Simulation summary

rhombohedral barium titanate, silicon at the titanium position, 11.1% Si by DD-RSH-CAM → calculated max. energy gap near EF 5.276 eV, calculated E_LUMO − E_HOMO 5.276 eV [experiment: BaTiO3 (P4mm): band gap = 3.3 eV (n-type)]
Ta3Zr2Ge4 in P21/c, no. 14, (0 1 0) facet, 6.9 Å film by HSEsol (remark: doubtful: it includes the strain energy of another functional's geometry) → surface energy 2.53 J/m^2
Nb3ZrC3 in R3m, no. 160, neutral vacancy on the niobium sublattice (site 2 of 3), 28-atom cell by DFT (PBEsol) → density of states within about 0.4 eV of the Fermi energy 0.504 states/eV per atom
Ti4NiAgAl6 in Imm2, neutral Ag-on-Ti antisite (next to 8 Al, 2 Ni and 2 Ti), 24-atom cell by DFT (r2SCAN) → mean outward NN displacement Δr around the defect -0.011 angstrom, greatest distance moved by any host atom 0.109 angstrom
NiZrSi in Imm2, no. 44, hafnium at the zirconium position (site 1 of 2), 1 in 8 by DFT (r2SCAN) → a 3.932 angstrom, cell parameter along the b axis 6.636 angstrom, lattice constant c 6.867 angstrom, mean distance between the dopant and its 12 nearest neighbours 2.845 angstrom, volume change per atom -0.394 %
Ir3Hf2Mg in P4/mmm, no. 123, (1 1 0) facet, 8.9 Å film by hybrid DFT (HSE06) (remark: doubtful: it includes the strain energy of another functional's geometry) → surface energy 1.95 J/m^2
AlFe3Y2 in P63/mmc, no. 194 by r2SCAN+rVV10 → volume 17.4 A^3/atom
PdTl2 in I4/mcm, (101) surface, 10.9 Å film by DFT (PBEsol) → electron work function 4.04 eV